Simulation summary

We ran SevenNet-0 (machine-learned potential) on a neutral Ti-site vacancy (site 3 of 3) in Cr2 N6 Nb1 Ti3 [P3m1, No. 156] (48-atom cell, from the pure elements) and found that its ΔEf is 3.59 eV.